ZrWCrC in P-6m2, no. 187, keeping the ZrTaCrC lattice by PBEsol+DMFT → calculated bandgap energy 0.00 eV
Rb2InBr4Cl in I4mm, no. 107 by DFT-PBEsol → ΔEf -1.49 eV per atom
C10H12As2O8S2 in P-1, no. 2 by rVV10 (remark: doubtful) → hole effective mass mh* harmonically averaged over directions 1.907 mₑ
W3Pd2 in I4/mmm, no. 139, (110)-plane biaxial strain: +2% by DFT-r2SCAN → strain along the (110) plane normal -3.307 %
Fe3Ni in P2/m, no. 10, uniaxial ε_[100] = +2%, ε⊥ = 0 by DFT-PBEsol (remark: doubtful) → E_strained − E_unstrained 4.502 meV atom⁻¹
Cs4NaLiB2P4 in Cm by DD-RSH-CAM → calculated smallest valence-to-conduction band gap at the same k-point 3.199 eV, median energy of optical excitations 5.806 eV
C4H12CuN2O4 in P2_1/c, no. 14, at 1 gigapascals by PBEsol+D3(BJ) → conduction-band effective mass 4.21 mₑ
Cu2HgGeS2Se2 in Fmm2, no. 42 by DFT-r2SCAN (remark: doubtful: the gap is so narrow that the bands may be inverted) → hole effective mass mh* harmonically averaged over directions 0.799 mₑ
WMo3Se8 in P-6m2, no. 187, biaxially strained by -3% in the (0001) plane, cell otherwise fixed by DFT-r2SCAN → hole effective mass mh* harmonically averaged over directions 0.711 mₑ
xenon in P6_3/mmc, no. 194, at 4 gigapascals by HSE06+D3 → calculated smallest valence-to-conduction band gap at the same k-point 7.690 eV, hole effective mass mh* harmonically averaged over directions 0.907 mₑ [experiment: Xe (solid, Fm-3m) at ambient pressure: band gap = 9.3 eV (55 K)]
AlInSe2 in R3m, no. 160 by DFT-PBEsol → mean atomic volume 22.6 Å³/atom
Mg2LaTaO6 in R-3, no. 148, uniaxial ε_[11-20] = +3%, ε⊥ = 0 by DFT-HSE06 (remark: doubtful) → hole effective mass mh* harmonically averaged over directions 2.555 mₑ
BaMn2Al2 in I4/mmm, no. 139, keeping the BaMn2Sn2 lattice by DFT-HSE06 → calculated bandgap energy 0.00 eV
Mg4La2PtLi in Amm2, no. 38 by AM05 → DOS near EF (about ±0.2 eV) 0.617 states/eV per atom
La2YAlO6 in R-3 by DFT-HSE06 → calculated bandgap energy 6.21 eV
Hf2SSeTe2 in Pmm2, no. 25, at 2 gigapascals by DFT-r2SCAN → mean atomic volume 27.8 Å³/atom